{"formula": "hydroxylated wurtzite ZnO(0001) (5.6 bridging OH/nm²)", "case": "surface Zn atom (bonded to 3 O, and to N of the adsorbate; 1.1 Å below the adsorbate-free surface's top heavy atom) beside the adsorbed product of the step O-H* + Sn(iPr)(NMe2)3 → O-Sn(iPr)(NMe2)2* + HNMe2, adsorbate coverage of 0.92 per nm²", "xc": "HSE06 ΔSCF on r2SCAN+rVV10 geometries", "remark": "its lab check passed, but had no case like this; the slab has an unscreened polarization field; the slab's own field lowers the top's lines by roughly 0.2 eV against the substrate's; its calibration, in a metal, may not carry over; the product may have lower forms", "EB(Zn 2p3/2) (adsorbate-free surface E_vac = 0, calibrated to one experimental line) [eV]": 1024.18}